DFT results

Formula  System  Theory  Remark  E$_{TS}$ − E$_{IS}$ [eV]  ΔE$_{rxn}$ [eV]
vacancy on an O site near the interface of SiO$_{2}$ with polar-face 4H-SiC (structure model 3)  1.9 Å into the amorphous SiO2 from interface 1, the Si face, (0001), of 4H-SiC against SiO2, total charge 0, reaction: Si-Si + H2 → Si-H + H-Si  r2SCAN+rVV10  one path at one site in one model; the reactants have a lower arrangement; not checked against measurements  1.73  -0.86